First-principles data

When CoSi (Pnma) ((001) biaxial strain, ε = -2.4%) is calculated with SCAN, the DOS near E_F (about ±0.2 eV) is 0.384 states/eV per atom.

When Mn3ZnO4 (P-43m) is calculated with GGA-PBEsol (remark: not the ground state), the DOS near E_F (about ±0.4 eV) is 0.211 states/eV per atom, the degree of spin polarisation around E_F is 83.43 %, the VRH shear modulus G is 20.36 GPa, the Young's modulus (Voigt–Reuss–Hill average) is 58.11 GPa, the largest normal-mode wavenumber at the simulation cell's Brillouin-zone center is 483.0 cm⁻¹ and the largest atomic spin magnetic moment is 4.082 μ_B.

We ran rev-vdW-DF2 on BaHfAs2 (R-3m) (remark: without LO-TO splitting) and found that its ω_max(Γ) is 191 cm⁻¹.

When InNiSn (F-43m) is calculated with HSE06 hybrid DFT, the minimum optical phonon frequency ω_min at the Γ point (imaginary modes negative) is 140.6 cm⁻¹.

We ran GGA-PBEsol on cubic perovskite CsMgCl3 (remark: without LO-TO splitting) and found that its ω_max(Γ) is 247 cm⁻¹.

We ran rVV10 on Sb4SeTe5 (R-3m) and found that its mean atomic volume is 33 Å3/atom.

We ran MACE-MPA-0 (machine-learned potential) on PdNi2AgIn2 (Cmmm) (remark: without LO-TO splitting) and found that its ω_max(Γ) is 199 cm⁻¹.

When CaMgRh2C2 (Fmmm) is calculated with SevenNet-l3i5 (machine-learned potential), the minimum optical phonon frequency ω_min at the Γ point (imaginary modes negative) is -89.33 cm⁻¹.

When YW2Si2C (P4/mmm) is calculated with rSCAN, the DOS near E_F (about ±0.2 eV) is 0.382 states/eV per atom.

We ran PET-MAD-S 1.6 (machine-learned potential) on SrZn2GaGe (Imm2) (remark: without LO-TO splitting) and found that its ω_max(Γ) is 212 cm⁻¹.

We ran RS-DDH on CsKWO2F4 (Cm) (+1.5% biaxial strain in the (001) plane) and found that its calculated band-gap energy is 6.9 eV.

When YNiSi (P4/nmm) is calculated with GGA-PBEsol, the minimum optical phonon frequency ω_min at the Γ point (imaginary modes negative) is 114.8 cm⁻¹, the phonon contribution to the basal-plane electrical resistivity at room temperature is 60.10 uOhm cm, the c-axis electron-phonon resistivity at room temperature is 83.03 uOhm cm, the electron-phonon coupling constant λ is 0.649 and the electronic mean free path ℓ at room temperature is 2.471 nm.